formula; case; method; remark; result
Hf(MeCp)2Me(OMe) adsorbed on amorphous SiO2 with 4.1 F per nm²; coverage 0.69 per nm², intact; HSE06-D3//r²SCAN+rVV10; "not checked against measurements; partly dissociated, with a bond stretched by over 18%; one small patch, and a learned potential made the glass; the surface is metastable, as it has a lower form"; adsorption energy (negative if bound) -0.85 eV
C2H6 adsorbed on amorphous Al2O3 with 7.2 OH per nm²; coverage 0.90 per nm², intact; ωB97M-V//r²SCAN+rVV10; "not checked against measurements; one small patch, and a learned potential made the glass; the surface is metastable, as it has a lower form"; adsorption energy (negative if bound) -0.35 eV
SO2 adsorbed on bare Si(100), with buckled dimers (p(2×2)); coverage 0.85 per nm², intact; HSE06-D3//r²SCAN+rVV10; the same calculation in r2SCAN+rVV10 missed its lab check; adsorption energy (negative if bound) -2.90 eV
RuO3 adsorbed on Ru(0001) with an Si precoverage of 15.7 nm⁻²; 1.02 nm² cell; r²SCAN+rVV10//rev-vdW-DF2; "the same calculation in rev-vdW-DF2 missed its lab check on clean surfaces; the surface itself rearranges; an adsorbed state may be short-lived; the layer is metastable"; "adsorption energy (negative if bound) -7.34 eV; change in adsorption energy from the clean surface (positive if weaker) -1.75 eV"
XeF2 on fluorinated r-TiO2(110) with terminal and bridging F densities of 5.2 and 5.2 nm⁻²; coverage 0.87 per nm², intact; r²SCAN+rVV10; "not checked against measurements; depends on the slab's thickness; the surface is metastable, as it has a lower form"; adsorption energy (negative if bound) -0.32 eV
PH3 on hydroxylated monoclinic HfO2(-111) with 2.3 terminal and 2.3 bridging OH per nm²; coverage 0.76 per nm², intact; r²SCAN+rVV10; not checked against measurements; adsorption energy (negative if bound) -0.78 eV
CH3 adsorbed on Mo(110) with a precoverage of 2.7 CH2CHCH2 nm⁻²; 1.12 nm² cell; optB88-vdW//rev-vdW-DF2; the same calculation in rev-vdW-DF2 missed its lab check on clean surfaces; "adsorption energy (negative if bound) -2.37 eV; change in adsorption energy from the clean surface (positive if weaker) 0.20 eV"